Computed values

When the (0001) surface of O₈Pb₂SrV₂ (#166) is calculated with r²SCAN, the ionization potential (IP) is 6.08 eV.
When tritin tetroxide (#135) is calculated with r2SCAN+rVV10 (remark: with spin-orbit coupling), the signed distance to the hull of all other phases (positive above) is 53 meV per atom.
We ran r2SCAN+rVV10 on Tl2BaO2 (R-3m) and found that its mass density is 8.63 g/cc, its signed distance to the hull of all other phases (positive above) is 28 meV per atom and its atomization energy per atom is 4.08 eV/atom.
We ran r2SCAN+U on sarcopside-type nickel(II) phosphate (#14) and found that its mass density is 4.38 g/cc and its signed distance to the hull of all other phases (positive above) is -31 meV per atom.
We ran HSE on La2BN3 (Cmcm) and found that its calculated bandgap energy is 0.84 eV.
When S₈V₇ (#2) is calculated with r²SCAN, the largest site-resolved magnetic moment is 2.22 μB, the net magnetization is 0.00 T and the energy of the lowest non-ferromagnetic order relative to the ferromagnetic state is -185 meV per magnetic atom.
We ran DD-RSH-CAM on mercury thiogallate (#82) and found that its calculated band gap energy Eg from DD-RSH-CAM is 3.26 eV. In experiments on it, the band gap is 2.84 eV (single crystal, photoelectric measurements).
When RbZr5ON5 (P21/m) is calculated with r²SCAN, the volume per atom is 13.2 Å3/atom.
We ran r²SCAN on the (0 1 0) surface of O₅SrTi₂ (#55) and found that its surface energy σ is 1.15 J m-2.
When the (1 1 1) surface of uranium borocarbide (#63) (slab: large) is calculated with r²SCAN, the H adsorption energy (r2SCAN) is -0.92 eV.
We ran r²SCAN on BBi₂Mn₄ (#87) and found that its mass density is 8.66 g/cc, its signed distance to the hull of all other phases (positive above) is 152 meV per atom, its atomization energy per atom is 3.38 eV/atom and its total density of states (TDOS) at EF is 0.52 per eV per atom.
When the (2 0 1) surface of La₄N₄OY (#8) is calculated with r2SCAN+rVV10, the surface energy σ is 1.14 J m-2.
When N₁₀Zr₉ (#160) is calculated with r²SCAN, the net magnetization is 0.00 μ_B/atom.
When Sc₂Th₂Y₅ (#63) is calculated with r2SCAN+rVV10 (remark: the magnetic order is undecided), the largest site-resolved magnetic moment is 0.19 μB, the net magnetization is 0.06 T, the absolute value of the spin polarization at EF is 4 % and the energy of the lowest non-ferromagnetic order relative to the ferromagnetic state is -1 meV per magnetic atom.
When hafnium disulfide (#186) is calculated with G₀W₀@r2SCAN (with r2SCAN's spin-orbit coupling added), the calculated G0W0+SOC direct band gap is 3.20 eV and the calculated difference between the direct and fundamental band gaps (G0W0+SOC) is 0.77 eV.
We ran r2SCAN+rVV10 on ILa₂NaSb₃Se (#12) and found that its incompressibility is 48 GPa.
We ran r2SCAN+rVV10 on Al₁₂BaCd₄S₁₂Se₉ (#8) and found that its mass density is 3.65 g/cc, its signed distance to the hull of all other phases (positive above) is 37 meV per atom and its atomization energy per atom is 4.11 eV/atom.
We ran r²SCAN on PtRhSb₂ (#58) and found that its net magnetization is 0.00 μ_B/atom.
When the (0 1 0) surface of O₇TiV₂ (#15) is calculated with r2SCAN+U+rVV10, the surface energy σ is 0.90 J m-2.
We ran r2SCAN+rVV10 on zinc tin phosphide (#166) and found that its enthalpy of formation is -0.14 eV/atom. As measured, ZnSnP2 (I-42d) has a formation enthalpy of -86.6 kJ/mol.
We ran r2SCAN+rVV10 on a neutral vacancy on the sulfur sublattice (VS) in Ca₄Mg₂S₃Sb₂ (#164) and found that its net magnetic moment of the vacancy supercell relative to the pristine supercell is 0.00 μB.
We ran r2SCAN+rVV10 on the (001) surface of AgIn3As2Se2 (P-4m2) and found that its surface energy σ is 0.31 J m-2.
When BaBi2S4 (R-3m) is calculated with r2SCAN+rVV10, the net magnetization is 0.00 μ_B/atom.
We ran r2SCAN+rVV10 on the (0001) surface of CsS₂Y (#166) and found that its surface energy σ is 0.55 J m-2.